Computed values

With transition-state theory on rev-vdW-DF2 on r²SCAN+rVV10 geometries, we obtain for one H2O molecule in vitreous SnO2 (remark: not checked against measurements; a learned potential made the glass; for the intact gas, which may also react with the glass; may be too low, as a cell with no path isn't counted; uncertain by an order of magnitude or more; a real film may be far more permeable; in some cells the barrier is only a lower bound for its path) a log10 of the permeability in mol/(m s Pa) (dilute gas, 200 °C, median from one cell) of -43.8 and a log10 of the permeability in mol/(m s Pa) (dilute gas, 400 °C, median from one cell) of -35.7.
Calculations on one NH3 molecule in vitreous GeSe2 (at one cell's bottleneck, in a ring of 10 Ge and 10 Se atoms, centred 2.37 Å from the nearest atom of the undisturbed glass, closest contact N to Se 2.65 Å) with transition-state theory on r²SCAN+rVV10 (remark: not checked against measurements; a learned potential made the glass; the top is approximate, as no saddle converged; uncertain by an order of magnitude or more; a real film may be far more permeable) yield a log10 of the permeability in mol/(m s Pa) (that cell's, dilute gas, 200 °C) of -15.9 and a log10 of the permeability in mol/(m s Pa) (that cell's, dilute gas, 400 °C) of -15.5.
With transition-state theory on PBE0-D3(BJ) on r²SCAN+rVV10 geometries, we obtain for one N2 molecule in vitreous Al3O3N (remark: not checked against measurements; a learned potential made the glass; for the intact gas, which may also react with the glass; uncertain by an order of magnitude or more; a real film may be far more permeable; in some cells the gas is partly an ion, which semilocal DFT favours, or one of the path's saddles is unconfirmed, so the barrier may be too low, or a lower path may be missing) a log10 of the permeability in mol/(m s Pa) (dilute gas, 25 °C, median over 5 cells) of -101.7, a log10 of the permeability in mol/(m s Pa) (dilute gas, 200 °C, median over 5 cells) of -69.9 and a log10 of the permeability in mol/(m s Pa) (dilute gas, 400 °C, median over 5 cells) of -53.8.
Calculations on one Cl2 molecule in vitreous TiSi2O6 (at one cell's bottleneck, in a ring of 4 Ti, 5 Si and 9 O atoms, centred 1.96 Å from the nearest atom of the undisturbed glass, closest contact Cl to O 2.65 Å) with transition-state theory on r²SCAN+rVV10 (remark: not checked against measurements; a learned potential made the glass; may hold only below about 10^3 Pa; for the intact gas, which may also react with the glass; uncertain by an order of magnitude or more; a real film may be far more permeable) yield a log10 of the permeability in mol/(m s Pa) (that cell's, dilute gas, 25 °C) of -47.2.